Simulation summary

## amorphous In-Ga-O with In:Ga = 1:5, O atom (neighbours Ga at 1.87 Å (which has 4 O), Ga at 1.97 Å (4 O), In at 2.27 Å (5 O), In at 2.47 Å (6 O); 1.48 Å from the defect) at an O vacancy (charge +2; the missing O was bonded to 3 Ga; nearest metals Ga at 1.6 Å, Ga at 2.0 Å, Ga at 2.1 Å, In at 2.9 Å and Ga at 3.6 Å)
r2SCAN ΔSCF results
remark: not checked against measurements; a learned potential made the glass; without the cell's charged background, about 0.2 eV higher per unit of positive charge
core-level O 1s binding-energy shift (relative to its element's mean in the defect-free film): 0.69 eV

## amorphous Al2O3 capped with amorphous ZrO2, O atom (bonded to 3 Zr at 1.98 to 2.24 Å; 0.8 Å from the defect's centre; 1.5 Å into the amorphous ZrO2 from the interface) at an O vacancy (charge +2; 1.9 Å into the amorphous ZrO2 from the interface) in a stack
HSE06 ΔSCF results
remark: atoms' shifts narrowly missed their lab check; one small model of the interface; includes a wider rearrangement of the stack; atoms move off their sites; the defect has rebonded away from its first site
core-level O 1s binding-energy shift (relative to the mean line inside the amorphous ZrO2 without the defect): 0.78 eV

## hydroxyl-covered hexagonal La2O3(0001) bearing 10.0 OH groups per square nanometer, surface O atom (bonded to 2 H and 2 La; donating an H bond to O; 0.1 Å above the adsorbate-free surface's top heavy atom) beside reacted SiMe3Cl (split into C3H9Si (on O) and Cl (on La)), θ = 0.83 nm⁻²
PBEsol ΔSCF on r2SCAN+rVV10 geometries results
remark: its lab check passed, but had no case like this; one of several forms of this termination; the surface is metastable, as it has a lower form; the substrate's O line converged slowly; other products may be lower; a little less sure, as it converged slowly
core-level O 1s binding-energy shift (relative to the substrate's own line): 4.35 eV

## bixbyite yttrium oxide, Al_Y-Vac_Y, charge -3, on the Y site with 6 O at 2.28 Å and the Y site with 6 O at 2.25 to 2.33 Å, atom: O with 1 Al at 1.77 Å and 2 Y at 2.18 to 2.37 Å, 1.8 Å from the defect
r2SCAN ΔSCF results
remark: such values missed their lab check
core-level O 1s binding-energy shift (relative to the perfect crystal): -0.93 eV
initial-state part of the O 1s shift (relative to the perfect crystal): -1.21 eV
final-state (screening) part of the O 1s shift (relative to the perfect crystal): 0.28 eV

## bare Si(111), with adatoms and rest atoms (2×2), O atom (in ClMoO2; bonded to Mo, and to Si of the surface; one of 2 alike) of reacted MoO2Cl2 (split into ClMoO2 (on Si) and Cl (on Si)), θ = 0.65 nm⁻²
r2SCAN ΔSCF on r2SCAN+rVV10 geometries results
remark: not checked against measurements; the real surface's full reconstruction is left out; other products may be lower; less sure, as electrons probably drifted into a level that the hole pulls down
core-level O 1s binding-energy shift (relative to O bonded to Mo in gaseous MoO2Cl2): -2.77 eV
final-state (screening) part of the O 1s shift (relative to O bonded to Mo in gaseous MoO2Cl2): -1.91 eV

## OH-terminated α-cristobalite SiO2(101) bearing 4.9 single Si–OH groups per square nanometer, O atom (in C3H9O5Si; bonded to C and Si; accepting an H bond from O; one of 2 alike) of the adsorbed product of the step O-SiMe(OMe)2* + O3 → O-Si(OMe)2(OOOMe)* (earlier: SiMe(OMe)3 binds at O-H and loses OMe as MeOH), θ = 0.61 nm⁻²
PBEsol ΔSCF on r2SCAN+rVV10 geometries results
remark: not checked against measurements; the product may have lower forms
core-level O 1s binding-energy shift (relative to O bonded to C and Si in gaseous SiMe(OMe)3): 0.64 eV

## amorphous SiO2 film with Ru(0001) top and bottom electrodes and 1.1 × 10¹⁴ cm⁻² of extra oxygen, O atom (bonded to 1 Si at 1.66 Å, 1 Al at 1.88 Å and 1 Ru at 2.20 Å; bonded to the added Al; 1.6 Å into the amorphous SiO2 from the electrode's outer plane) at Al on Ru's site (in the electrode's outer plane) in a stack
LAK ΔSCF on r2SCAN geometries results
remark: atoms' shifts narrowly missed their lab check; one small model of the interface; the shift's zero is unsure by a few tenths of an eV
core-level O 1s binding-energy shift (relative to the mean line 3 to 5.5 Å from the metal in the amorphous SiO2 without the defect): -1.59 eV

## amorphous mixed oxide of indium, gallium and zinc in the atomic proportions 1:3:2, O atom (neighbours Zn at 1.93 Å (which has 4 O), Zn at 1.96 Å (4 O), Ga at 2.00 Å (5 O), Ga at 2.08 Å (5 O); 2.51 Å from the defect) at interstitial H (charge -1; as H on metal; nearest metals Ga at 1.6 Å, Zn at 2.3 Å, Zn at 2.4 Å, Ga at 2.7 Å and Zn at 3.1 Å)
LAK ΔSCF on r2SCAN geometries results
remark: not checked against measurements; a learned potential made the glass; usually not the lowest form at this charge; without the cell's charged background, about 0.2 eV higher per unit of positive charge
core-level O 1s binding-energy shift (relative to its element's mean in the defect-free film): -0.42 eV

## 0.5 ML O(3-fold hollow)/Mo(110)-(2×1), O atom (in C12H10Co2O6; bonded to C; one of 5 alike) of reacted dicobalt hexacarbonyl tert-butylacetylene (rearranged), θ = 0.55 nm⁻²
RPBE ΔSCF on r2SCAN+rVV10 geometries results
remark: not checked against measurements; other products may be lower
core-level O 1s binding-energy shift (relative to O bonded to C in gaseous CCTBA, after adding the adsorbate-free surface's work function): -2.01 eV

## amorphous InGa3Zn2O8 capped with amorphous HfO2, O atom (bonded to 1 Zn at 2.08 Å, 1 Hf at 2.15 Å and 1 In at 2.20 Å; 4.5 Å from the defect's centre; 1.9 Å into the amorphous InGa3Zn2O8 from the interface) at an O vacancy (charge +2; 2.0 Å into the amorphous HfO2 from the interface) in a stack
r2SCAN ΔSCF on HSE06 geometries results
remark: atoms' shifts narrowly missed their lab check; one small model of the interface
core-level O 1s binding-energy shift (relative to the mean line inside the amorphous InGa3Zn2O8 without the defect): -0.16 eV

## beta-gallium oxide, Li_Ga-Li_Ga, charge 0, on the Ga site with 4 O at 1.84 to 1.87 Å, atom: O with 1 O at 1.50 Å, 2 Ga at 1.96 to 2.14 Å and 1 Li at 2.05 Å, 2.1 Å from the defect
r2SCAN ΔSCF results
remark: such values missed their lab check; less sure, as charge may have moved towards the hole
core-level O 1s binding-energy shift (relative to the same site in the perfect crystal): 2.22 eV
core-level O 1s binding-energy shift (relative to the mean over O's sites in the perfect crystal): 2.34 eV
final-state (screening) part of the O 1s shift (relative to the same site in the perfect crystal): -0.33 eV

## amorphous In-Ga-Zn oxide (In:Ga:Zn = 10:1:1), O atom (neighbours Zn at 2.05 Å (which has 4 O), In at 2.21 Å (5 O), In at 2.22 Å (5 O), In at 2.27 Å (5 O); 1.64 Å from the defect) at an O vacancy (charge +2; the missing O was bonded to 2 In and 1 Zn; nearest metals Zn at 1.9 Å, In at 2.2 Å, In at 2.3 Å, In at 3.2 Å and In at 3.5 Å)
LAK ΔSCF on r2SCAN geometries results
remark: not checked against measurements; a learned potential made the glass; without the cell's charged background, about 0.2 eV higher per unit of positive charge
core-level O 1s binding-energy shift (relative to its element's mean in the defect-free film): 0.60 eV

## amorphous In-Zn-O with In:Zn = 1:2, O atom (neighbours Zn at 2.05 Å (which has 4 O), Zn at 2.07 Å (4 O), Zn at 2.07 Å (5 O), In at 2.16 Å (5 O)), pristine structure from quench run 6
LAK ΔSCF on r2SCAN geometries results
remark: not checked against measurements; a learned potential made the glass
core-level O 1s binding-energy shift (relative to its element's mean in the defect-free film): -0.26 eV

## film of HfO2 on SiO2-covered Si(110), O atom (bonded to 1 H at 0.97 Å and 3 Hf at 2.19 to 2.37 Å; bonded to the added H; 1.1 Å into the amorphous HfO2 from the SiO2/HfO2 interface nearest the channel's lower face) at interstitial H (charge +1; 1.2 Å into the amorphous HfO2 from the SiO2/HfO2 interface nearest the channel's lower face) in a stack
PBEsol ΔSCF on HSE06 geometries results
remark: atoms' shifts narrowly missed their lab check; one small model of the interface; a final state kept from drawing electrons into an empty level; includes this model's interface dipole
core-level O 1s binding-energy shift (relative to the mean line inside the amorphous SiO2 on the channel's upper face without the defect): 0.95 eV
initial-state part of the O 1s shift (relative to the mean line inside the amorphous SiO2 on the channel's upper face without the defect): 1.19 eV
final-state (screening) part of the O 1s shift (relative to the mean line inside the amorphous SiO2 on the channel's upper face without the defect): -0.24 eV

## amorphous mixed oxide of indium, gallium and zinc in the atomic proportions 3:2:1, O atom (neighbours In at 2.06 Å (which has 5 O), In at 2.09 Å (5 O), In at 2.10 Å (6 O); 2.58 Å from the defect) at an O vacancy holding one H (charge -1; as H on metal; the missing O was bonded to 3 In; nearest metals In at 1.9 Å, In at 2.0 Å, In at 2.4 Å, In at 3.0 Å and Ga at 3.5 Å)
HSE06 ΔSCF on r2SCAN geometries results
remark: not checked against measurements; a learned potential made the glass; metals trap two of the electrons, and in HSE06 such forms are almost never as stable as charge +1; without the cell's charged background, about 0.2 eV higher per unit of positive charge
core-level O 1s binding-energy shift (relative to its element's mean in the defect-free film): -0.78 eV

## amorphous Ga-Zn-O with Ga:Zn = 1:1, O atom (of a hydroxyl; neighbours Ga at 1.86 Å (which has 5 O), Zn at 1.94 Å (4 O); H at 0.983 Å; 0.98 Å from the defect) at interstitial H (charge -1; as a hydroxyl; nearest metals Zn at 2.4 Å, Ga at 2.5 Å, Ga at 2.6 Å, Zn at 2.7 Å and Ga at 3.0 Å)
HSE06 ΔSCF on r2SCAN geometries results
remark: a learned potential made the glass; metals trap two of the electrons; includes a lasting rearrangement of the glass; without the cell's charged background, about 0.2 eV higher per unit of positive charge
core-level O 1s binding-energy shift (relative to its element's mean in the defect-free film): 0.84 eV

## amorphous Ga-Zn oxide (Ga:Zn = 5:1), O atom (neighbours Ga at 1.85 Å (which has 4 O), Ga at 1.89 Å (5 O), Ga at 2.06 Å (6 O)), defect-free, quenched sample 6
LAK ΔSCF on r2SCAN geometries results
remark: not checked against measurements; a learned potential made the glass
core-level O 1s binding-energy shift (relative to its element's mean in the defect-free film): -0.43 eV

## (001)-oriented monoclinic HfO2 on amorphous SiO2, O atom (bonded to 3 Hf at 2.02 to 2.22 Å; 2.2 Å from the defect's centre; 3.1 Å into the monoclinic HfO2 from the interface) at an O vacancy (charge +2; 2.5 Å into the monoclinic HfO2 from the interface) in a stack
PBEsol ΔSCF on HSE06 geometries results
remark: atoms' shifts narrowly missed their lab check; one small model of the interface
core-level O 1s binding-energy shift (relative to the same atom without the defect): 0.84 eV
initial-state part of the O 1s shift (relative to the same atom without the defect): 0.88 eV
final-state (screening) part of the O 1s shift (relative to the same atom without the defect): -0.04 eV

## Ti3AlC(001)/m-HfO2(001)/Ti3AlC(001) MIM structure, O atom (bonded to 3 Hf at 2.01 to 2.22 Å; 2.5 Å from the defect's centre; 4.9 Å into the monoclinic HfO2(001) from the electrode's outer plane) at F on O's site (2.7 Å into the monoclinic HfO2(001) from the electrode's outer plane) in a stack
PBEsol ΔSCF on r2SCAN geometries results
remark: atoms' shifts narrowly missed their lab check; one small model of the interface; atoms move off their sites; the stack's own moments are left out; the shift's zero is unsure by a few tenths of an eV
core-level O 1s binding-energy shift (relative to the mean line 3 to 5.5 Å from the metal in the monoclinic HfO2(001) without the defect): -0.38 eV
initial-state part of the O 1s shift (relative to the mean line 3 to 5.5 Å from the metal in the monoclinic HfO2(001) without the defect): -0.44 eV
final-state (screening) part of the O 1s shift (relative to the mean line 3 to 5.5 Å from the metal in the monoclinic HfO2(001) without the defect): 0.06 eV

## amorphous Ga-Zn-O with Ga:Zn = 2:1, O atom (of a hydroxyl; neighbours Ga at 1.84 Å (which has 4 O), Ga at 1.93 Å (5 O); H at 1.008 Å; 1.01 Å from the defect) at interstitial H (charge +1; as a hydroxyl; nearest metals Ga at 2.3 Å, Ga at 2.5 Å, Ga at 2.5 Å, Ga at 2.7 Å and Zn at 2.8 Å)
HSE06 ΔSCF on r2SCAN geometries results
remark: a learned potential made the glass; includes a lasting rearrangement of the glass; without the cell's charged background, about 0.2 eV higher per unit of positive charge
core-level O 1s binding-energy shift (relative to its element's mean in the defect-free film): 1.32 eV

## nitrided SiO2 layer on (11-20)-oriented 4H-SiC, O atom (bonded to 2 Si at 1.64 Å with an angle of 123°; 5.8 Å from the defect's centre; 3.8 Å into the amorphous SiO2 from the other interface) at interstitial H (charge +1; 3.1 Å into the amorphous SiO2 from the interface) in a stack
HSE06 ΔSCF results
remark: atoms' shifts narrowly missed their lab check; one small model of the interface
core-level O 1s binding-energy shift (relative to the mean line inside the amorphous SiO2 without the defect): 0.59 eV

## monoclinic zirconia, La_Zr-Vac_O, charge -1, on the O site with 3 Zr at 2.05 to 2.16 Å, atom: O with 2 Zr at 1.99 to 2.10 Å and 1 La at 2.25 Å, 2.3 Å from the defect
PBEsol ΔSCF on r2SCAN geometries results
remark: such values missed their lab check
core-level O 1s binding-energy shift (relative to the same site in the perfect crystal): -0.47 eV
core-level O 1s binding-energy shift (relative to the mean over O's sites in the perfect crystal): -0.69 eV

## amorphous Al2O3 on bixbyite In2O3(001), O atom (bonded to 1 Al at 1.80 Å and 2 In at 2.08 to 2.14 Å; 2.9 Å from the defect's centre; 0.1 Å into the amorphous Al2O3 from the interface) at an O vacancy with added Cl (charge +1; 2.5 Å into the bixbyite In2O3 from the interface) in a stack
r2SCAN ΔSCF on HSE06 geometries results
remark: atoms' shifts narrowly missed their lab check; one small model of the interface; includes a wider rearrangement of the stack
core-level O 1s binding-energy shift (relative to the same atom without the defect): -0.32 eV

## amorphous mixed oxide of indium, gallium and zinc in the atomic proportions 1:2:1, O atom (neighbours Ga at 1.94 Å (which has 5 O), Ga at 1.98 Å (5 O), Zn at 1.99 Å (4 O), Zn at 2.48 Å (4 O); 2.53 Å from the defect) at an O vacancy (charge 0; the missing O was bonded to 1 In and 2 Zn; nearest metals Zn at 1.6 Å, In at 1.6 Å, Zn at 1.9 Å, Ga at 3.4 Å and Ga at 3.6 Å)
r2SCAN ΔSCF results
remark: not checked against measurements; a learned potential made the glass
core-level O 1s binding-energy shift (relative to its element's mean in the defect-free film): -0.25 eV

## Cu2O (cuprous oxide) (space group Pn-3m), Cl_O-H_i, charge -2, atom: O with 5 Cu at 1.86 to 2.34 Å, part of the defect
PBEsol ΔSCF on r2SCAN geometries results
remark: such values missed their lab check
core-level O 1s binding-energy shift (relative to the perfect crystal): -2.42 eV

## amorphous Ga-Zn oxide (Ga:Zn = 1:2), O atom (of a hydroxyl; neighbours Ga at 1.94 Å (which has 3 O), Zn at 2.10 Å (4 O), Zn at 2.12 Å (4 O); H at 0.981 Å; 0.98 Å from the defect) at interstitial H (charge -1; as a hydroxyl; nearest metals Zn at 2.4 Å, Zn at 2.5 Å, Ga at 2.6 Å, Zn at 2.7 Å and Ga at 3.2 Å)
r2SCAN ΔSCF results
remark: a learned potential made the glass; the structure isn't a minimum in HSE06; metals trap two of the electrons, and in HSE06 such forms are almost never as stable as charge +1; includes a lasting rearrangement of the glass; without the cell's charged background, about 0.2 eV higher per unit of positive charge
core-level O 1s binding-energy shift (relative to its element's mean in the defect-free film): 1.36 eV

## amorphous mixed oxide of indium, gallium and zinc in the atomic proportions 1:1:4, O atom (of a hydroxyl; neighbours Ga at 1.87 Å (which has 4 O), Ga at 1.94 Å (5 O); H at 0.990 Å; 0.99 Å from the defect) at interstitial H (charge +1; as a hydroxyl; nearest metals Zn at 2.3 Å, Ga at 2.4 Å, Zn at 2.5 Å, Ga at 2.6 Å and Zn at 3.1 Å)
LAK ΔSCF on r2SCAN geometries results
remark: a learned potential made the glass; includes a lasting rearrangement of the glass; without the cell's charged background, about 0.2 eV higher per unit of positive charge
core-level O 1s binding-energy shift (relative to its element's mean in the defect-free film): 1.78 eV

## tetragonal strontium titanate, Au_Ti, charge -1, atom: O with 1 Ti at 1.95 Å, 1 Au at 2.01 Å and 4 Sr at 2.59 to 2.98 Å, 2.0 Å from the defect
PBEsol ΔSCF on r2SCAN geometries results
remark: such values missed their lab check
core-level O 1s binding-energy shift (relative to the same site in the perfect crystal): 0.41 eV
core-level O 1s binding-energy shift (relative to the mean over O's sites in the perfect crystal): 0.40 eV

## amorphous InGaZnO4 capped with amorphous SiO2 (model no. 2), O atom (bonded to 1 N at 1.45 Å, 1 Ga at 1.97 Å and 1 In at 2.13 Å; bonded to the added N; 1.6 Å into the amorphous InGaZnO4 from the interface) at an O vacancy with added N (charge +1; 2.2 Å into the amorphous InGaZnO4 from the interface) in a stack
HSE06 ΔSCF results
remark: atoms' shifts narrowly missed their lab check; one small model of the interface; includes a wider rearrangement of the stack; atoms move off their sites
core-level O 1s binding-energy shift (relative to the mean line inside the amorphous InGaZnO4 without the defect): 1.40 eV

## amorphous ZrO2 layer between (001)-oriented TiN electrodes with an additional 5.2 oxygen atoms per square nanometre, O atom (bonded to 1 Ti at 1.97 Å and 2 Zr at 2.09 to 2.10 Å; 0.4 Å from the defect's centre; 2.0 Å into the amorphous ZrO2 from the electrode's outer plane) at an O vacancy (2.0 Å into the amorphous ZrO2 from the electrode's outer plane) in a stack
PBEsol ΔSCF on r2SCAN geometries results
remark: atoms' shifts narrowly missed their lab check; one small model of the interface; includes a wider rearrangement of the stack; atoms move off their sites; the defect has rebonded away from its first site
core-level O 1s binding-energy shift (relative to the same atom without the defect): 0.69 eV
initial-state part of the O 1s shift (relative to the same atom without the defect): 0.50 eV
final-state (screening) part of the O 1s shift (relative to the same atom without the defect): 0.19 eV

## amorphous mixed oxide of indium, gallium and zinc in the atomic proportions 2:1:2, O atom (neighbours Zn at 2.09 Å (which has 4 O), In at 2.22 Å (5 O), In at 2.23 Å (5 O), In at 2.34 Å (7 O)), pristine structure from quench run 5
HSE06 ΔSCF on r2SCAN geometries results
remark: not checked against measurements; a learned potential made the glass
core-level O 1s binding-energy shift (relative to its element's mean in the defect-free film): -0.03 eV

## amorphous In-Zn-O with In:Zn = 1:1, O atom (neighbours In at 2.06 Å (which has 5 O), In at 2.08 Å (5 O), In at 2.17 Å (4 O); 2.54 Å from the defect) at interstitial H (charge -1; as H on metal; nearest metals In at 1.9 Å, Zn at 2.0 Å, In at 2.2 Å, In at 3.0 Å and In at 3.4 Å)
HSE06 ΔSCF on r2SCAN geometries results
remark: not checked against measurements; a learned potential made the glass; usually not the lowest form at this charge; includes a lasting rearrangement of the glass; without the cell's charged background, about 0.2 eV higher per unit of positive charge
core-level O 1s binding-energy shift (relative to its element's mean in the defect-free film): -0.33 eV